crystal	space group	system	theory	result
MgPt2Al (001) surface	No. 4	film thickness 5.0 Å	r2SCAN	average nearest-neighbour interatomic distance 2.564 Å; distance between the top and bottom atomic planes of the slab 3.589 Å; shortest nearest-neighbor distance 2.480 Å
B2 NiAl	Pm-3m	(110) surface, 6.1 Å film	PBE	average nearest-neighbour interatomic distance 2.464 Å; distance between the top and bottom atomic planes of the slab 4.237 Å; shortest nearest-neighbor distance 2.419 Å
NiCdZnSn	P3m1	(11-20) surface, 8.4 Å film	PBEsol	average nearest-neighbour interatomic distance 2.475 Å; distance between the top and bottom atomic planes of the slab 6.585 Å; shortest nearest-neighbor distance 2.404 Å
YB6 (111) surface	No. 221	film thickness 4.7 Å	LDA	average nearest-neighbour interatomic distance 1.770 Å; distance between the top and bottom atomic planes of the slab 3.136 Å; shortest nearest-neighbor distance 1.606 Å
CoCuAl (110) surface	No. 216	film thickness 3.9 Å	PBEsol	average nearest-neighbour interatomic distance 2.359 Å; distance between the top and bottom atomic planes of the slab 2.625 Å; shortest nearest-neighbor distance 2.350 Å
WMoS2Se2	No. 6	sheet, 3 ML	r²SCAN+D3(BJ)	average nearest-neighbour interatomic distance 2.443 Å; vertical height h between the lowest and highest atoms 16.27 Å; average interlayer distance d 6.425 Å
In5N2P2As	I-4m2	(100) surface, 5.9 Å film	PBEsol	average nearest-neighbour interatomic distance 2.309 Å; distance between the top and bottom atomic planes of the slab 4.890 Å; shortest nearest-neighbor distance 2.147 Å
AlGaPBr	-	sheet	PBEsol	average nearest-neighbour interatomic distance 2.457 Å; vertical height h between the lowest and highest atoms 8.832 Å; a-axis lattice constant 3.600 Å; cell length b 4.913 Å; average nearest-neighbor distance around Al (CN = 4) 2.404 Å; average nearest-neighbor distance around Ga (CN = 4) 2.596 Å
K2NiAs2 (100) surface	No. 63	film thickness 6.4 Å	LDA	average nearest-neighbour interatomic distance 2.596 Å; distance between the top and bottom atomic planes of the slab 4.463 Å; shortest nearest-neighbor distance 2.288 Å
α-GeTe (11-20) surface	-	film thickness 10.4 Å	PBEsol	average nearest-neighbour interatomic distance 2.720 Å; distance between the top and bottom atomic planes of the slab 8.227 Å; shortest nearest-neighbor distance 2.631 Å
HfTa2C3	-	(001) film, ≈10-Å-thick layer, film plane {110} in the underlying cubic frame, outermost Ta exchanged for W	PBE	average nearest-neighbour interatomic distance 2.187 Å; vertical height h between the lowest and highest atoms 8.067 Å; substituent–host NN distance in the slab 2.072 Å
tetragonal rutile VO2 (001) surface	-	film thickness 7.1 Å	PBE	average nearest-neighbour interatomic distance 1.840 Å; distance between the top and bottom atomic planes of the slab 5.685 Å; shortest nearest-neighbor distance 1.772 Å
GaNbO4 (100) surface	No. 119	film thickness 3.8 Å	PBEsol	average nearest-neighbour interatomic distance 1.881 Å; distance between the top and bottom atomic planes of the slab 3.076 Å; shortest nearest-neighbor distance 1.807 Å
CoP2	P21/c	(010) surface, 11.1 Å film	PBE	average nearest-neighbour interatomic distance 2.179 Å; distance between the top and bottom atomic planes of the slab 9.773 Å; shortest nearest-neighbor distance 2.105 Å
CdHfO3 (001) surface	No. 12	film thickness 14.1 Å	PBE	average nearest-neighbour interatomic distance 2.065 Å; distance between the top and bottom atomic planes of the slab 11.65 Å; shortest nearest-neighbor distance 1.897 Å
HfZrTiSe6	No. 149	sheet, 2 ML	PBE+D3(BJ)	average nearest-neighbour interatomic distance 2.597 Å; vertical height h between the lowest and highest atoms 9.183 Å; average interlayer distance d 6.018 Å
orthorhombic GeS	-	sheet, 2 ML	rev-vdW-DF2	average nearest-neighbour interatomic distance 2.435 Å; vertical height h between the lowest and highest atoms 7.905 Å; average interlayer distance d 5.287 Å
In2GaAl2As5 (11-20) surface	No. 160	film thickness 4.1 Å	PBEsol	average nearest-neighbour interatomic distance 2.461 Å; distance between the top and bottom atomic planes of the slab 2.895 Å; shortest nearest-neighbor distance 2.392 Å
SiC	C2/m	(100) surface, 14.9 Å film	r2SCAN	average nearest-neighbour interatomic distance 1.732 Å; distance between the top and bottom atomic planes of the slab 13.35 Å; shortest nearest-neighbor distance 1.546 Å
PtPd2Ni3Si3 (010) surface	No. 38	film thickness 15.7 Å	PBEsol	average nearest-neighbour interatomic distance 2.332 Å; distance between the top and bottom atomic planes of the slab 14.38 Å; shortest nearest-neighbor distance 2.268 Å
TaSiC2	-	(11-20) film, about 10 Å thick, orientation given in the ordered crystal's axes, with hafnium in place of the outermost tantalum	PBEsol	average nearest-neighbour interatomic distance 1.917 Å; vertical height h between the lowest and highest atoms 8.329 Å; substituent–host NN distance in the slab 2.073 Å
CaAlSi	-	(11-20) film, about 10 Å thick, orientation given in the ordered crystal's axes, with barium in place of the outermost calcium	PBEsol	average nearest-neighbour interatomic distance 2.671 Å; vertical height h between the lowest and highest atoms 9.434 Å; substituent–host NN distance in the slab 3.173 Å
Ag3In	-	(10-10) film, ~8 Å thick, outermost In replaced by Sb	PBEsol	average nearest-neighbour interatomic distance 2.812 Å; vertical height h between the lowest and highest atoms 6.992 Å; substituent–host NN distance in the slab 2.871 Å
CuTiO2	R-3m	(11-20) surface, 5.8 Å film	PBEsol	average nearest-neighbour interatomic distance 1.880 Å; distance between the top and bottom atomic planes of the slab 4.380 Å; shortest nearest-neighbor distance 1.842 Å
GeSiO4	P21/c	(001) surface, 4.7 Å film	PBE	average nearest-neighbour interatomic distance 1.662 Å; distance between the top and bottom atomic planes of the slab 4.029 Å; shortest nearest-neighbor distance 1.620 Å
ZrTiSe3Te	No. 6	sheet, thickness 1 layer	PBE+D3(BJ)	average nearest-neighbour interatomic distance 2.625 Å; vertical height h between the lowest and highest atoms 3.509 Å; a-axis lattice constant 3.628 Å; cell length b 6.374 Å
CsKSnCl6 (110) surface	No. 216	film thickness 3.7 Å	PBE	average nearest-neighbour interatomic distance 2.677 Å; distance between the top and bottom atomic planes of the slab 3.477 Å; shortest nearest-neighbor distance 2.472 Å
ScNbPTe2	No. 160	sheet, 2 ML	PBE+D3(BJ)	average nearest-neighbour interatomic distance 2.658 Å; vertical height h between the lowest and highest atoms 16.44 Å; average interlayer distance d 9.710 Å
PtTe2	P-3m1	(11-20) surface, 4.1 Å film	PBEsol	average nearest-neighbour interatomic distance 2.548 Å; distance between the top and bottom atomic planes of the slab 1.832 Å; shortest nearest-neighbor distance 2.548 Å
InGa5Se6	-	sheet	PBEsol	average nearest-neighbour interatomic distance 2.464 Å; vertical height h between the lowest and highest atoms 4.868 Å; a-axis lattice constant 6.557 Å; average nearest-neighbor distance around In (CN = 4) 2.612 Å; average nearest-neighbor distance around Ga (CN = 4) 2.465 Å
Zn2BVAs4	I-4	(100) surface, 13.4 Å film	PBEsol	average nearest-neighbour interatomic distance 2.214 Å; distance between the top and bottom atomic planes of the slab 12.99 Å; shortest nearest-neighbor distance 2.060 Å
Sr2ZrTiO6 (100) surface	No. 87	film thickness 8.5 Å	PBE	average nearest-neighbour interatomic distance 2.062 Å; distance between the top and bottom atomic planes of the slab 7.745 Å; shortest nearest-neighbor distance 1.772 Å